Calculated properties

At the GGA-PBEsol level, V2CN (P-3m1) (+2% uniaxial strain along [0001], other dimensions held) shows a net spin moment of 0.07 μ_B/atom. According to revPBE, CsSnI2Br (P4/mmm) (+0.8% biaxial strain in the (001) plane) has a mean in-plane stress σ∥ (positive = tensile) of 0.291 GPa. According to GGA-PBE, RuIr2Co (C2/m) has a net spin moment of 0.35 μ_B/atom. According to r2SCAN+rVV10, Cd5Zn5S2Te8 (Cm) (+2% biaxial strain in the (100) plane) has a calculated Eg of 0.80 eV. According to SevenNet-l3i5 (machine-learned potential), Ag3CuNi2Sn2 (P-4m2) (remark: doubtful: it relaxed to a cell whose proportions differ from the given one's by over 8%) has a compression modulus of 116 GPa. At the r²SCAN level, beta-BeO (-1% equibiaxial strain in (001)) shows a strain energy of 2.026 meV atom⁻¹ and a mean in-plane stress σ∥ (positive = tensile) of -4.505 GPa. According to PET-MAD-S 1.6 (machine-learned potential), ordered Cd0.5Hg0.5Te (P3m1) (P3m1-ordered, unlike-pair fraction 25%) has an energy measured from that of the P3m1 ordering with an unlike-pair fraction of 38% of -0.336 meV atom⁻¹. According to MACE-MPA-0 (machine-learned potential), InGaAl2O6 (Cm) (+1.5% equibiaxial strain in (100)) has a volume per atom of 11.4 A^3/atom. At the GGA-PBE level, Si3CGe2 (Imm2) (-1% axial strain in the [010] direction) shows a longest Ge bond length in the first coordination shell of 2.406 angstrom and an average Poisson strain of 0.208 %. According to GGA-PBEsol, Ti3NbCo8 (R3m) has a lattice parameter along the a axis of 4.657 angstrom, a unit-cell edge length c of 22.82 angstrom, a mass per unit volume of 8.231 g/cc, an avg. NN distance rNN of 2.447 angstrom, a minimum first-shell distance around Nb of 2.714 angstrom and a longest Nb bond length in the first coordination shell of 2.881 angstrom. According to GGA-PBEsol, Mn3Fe3Ga2 (Amm2) (-1.5% equibiaxial strain in (010)) has a lattice parameter along the a axis of 4.023 angstrom, a unit-cell edge length b of 5.280 angstrom, a unit-cell edge length c of 8.699 angstrom, a mass per unit volume of 8.479 g/cc, an avg. NN distance rNN of 2.434 angstrom and a minimum first-shell distance around Mn of 2.401 angstrom. At the GGA-PBEsol level, a free-standing 2D crystal of ordered GaTe0.5Se0.5 (remark: doubtful) shows a valence band maximum below the vacuum level of 5.11 eV. At the HSE06@PBE level, SnSiO4 (Pmmm) (at 5 GPa) shows a calculated Eg of 3.98 eV. At the PET-MAD-S 1.6 (machine-learned potential) level, Cd5S2Se2Te (I-4m2) (under an applied pressure of 0.5 GPa) shows a volume per atom of 28.3 A^3/atom. At the LDA level, TiMoCoAl5 (P4/mmm) (+0.5% axial strain in the [100] direction) shows an electronic DOS in a window of about ±0.2 eV centered on the Fermi energy of 0.729 states/eV per atom, a strain energy of 0.052 meV atom⁻¹ and a σ (uniaxial, tension positive) of 0.287 GPa. According to HSE06@PBE, ZnPbSSe (P3m1) (at 1.5 GPa) has a calculated Eg of 1.35 eV. At the MACE-MPA-0 (machine-learned potential) level, CsNbO3 (P4mm) shows a lowest Γ-point phonon frequency excluding acoustic modes (imaginary reported as negative) of 74.65 cm^-1. According to GGA-PBEsol, a free-standing 2D crystal of In3SbTe6 has an avg. NN distance rNN of 2.865 angstrom, a z_max − z_min of the atomic positions of 7.261 angstrom, a lattice parameter along the a axis of 4.245 angstrom, a unit-cell edge length b of 7.297 angstrom and a ⟨d⟩ from the In site to its 6 NNs of 3.018 angstrom. According to GGA-PBEsol, a free-standing 2D crystal of SnZrSe2Te2 (-1.2% in-plane biaxial strain) has a calculated Eg of 0.00 eV. At the LDA level, AgAsO2 (P4mm) (at the lattice parameters of AgSbO2) shows an average vF of 2.301 10⁵ m/s. At the MACE-MPA-0 (machine-learned potential) level, Sr6SiGeO2 (Pmma) (Pmma-ordered, unlike-pair fraction 67%) shows a highest Gamma-point phonon wavenumber of the calculated cell of 319.7 cm^-1 and a configurational energy (Imm2 ordering taken as zero) of 0.400 meV atom⁻¹. At the PET-MAD-S 1.6 (machine-learned potential) level, InGaAlAs3 (P3m1) (on the lattice of InGaAlSb3) shows an elastic modulus C44 of 25.15 GPa, an isotropic Poisson ratio (VRH) of 0.046, a polycrystalline longitudinal sound velocity of 3.792 km s⁻¹, a transverse sound velocity vt of the polycrystalline aggregate of 2.616 km s⁻¹ and an elastic-constant Debye temperature TD of 269.5 K. At the GGA-PBEsol level, HfZrN (Cmmm) (under an applied pressure of 8 GPa) shows a longest Zr bond length in the first coordination shell of 2.222 angstrom and a volumetric strain of -3.659 %. At the RPBE+D3 level, Be2BiCl (P3m1) (remark: doubtful) shows an average vF of 3.741 10⁵ m/s.